Calculated properties

Task: estimate the RPBE result for a (001) film of FeB (about 7 Å thick, with Al for the outermost B).
Answer: electronic DOS in a window of about ±0.2 eV centered on the Fermi energy 0.629 states/eV per atom, degree of spin polarisation around EF -35.32 % and largest local spin magnetic moment μ_spin 1.756 μ_B

Task: estimate the DFT (LDA) result for a (001) slab of nickel germanide (NiGe) (film thickness ~12 Å).
Answer: electronic DOS in a window of about ±0.2 eV centered on the Fermi energy 0.458 states/eV per atom

Q: What does DFT (PBEsol) give for monoclinic Sc3Al2N5 (1 0 0) in C2/m, No. 12 (t_film = 4.4 Å)?
A: The work function is 3.4 eV.

Task: estimate the DFT (PBEsol) result for rhombohedral Ga3AlP3As (11-20) in R3m, No. 160 (t_film = 3.9 Å).
Answer: specific surface energy 0.7 J m-2

Task: estimate the DFT (PBE) result for a substitutional bromine impurity at the tellurium site (Br_Te) in trigonal Sn3Se2Te in P-3m1, No. 164 (site fraction 1/4).
Answer: a-axis length 4.389 Å, unit-cell parameter c 10.65 Å, mean distance between the dopant and its 6 nearest neighbours 3.238 Å and relative change in volume per atom 1.054 %

Q: What does DFT (PBEsol) give for monoclinic TaNb2N3 (0 1 0) in Cm, No. 8 (t_film = 4.4 Å)?
A: The work function is 4.0 eV.

Q: What does HSE06@PBE give for trigonal Li2Sr2Mg2O5 in P-3m1, No. 164?
A: The calculated largest energy gap near the Fermi level is 5.018 eV and the calculated occupied-unoccupied gap is 5.018 eV.

Task: estimate the DFT (PBEsol) result for a (0 0 1) slab of orthorhombic diiron nitride (Fe2N) in Pbcn, No. 60 (t_film = 9.5 Å) (remark: doubtful: it includes the strain energy of another functional's geometry).
Answer: specific surface energy 2.2 J m-2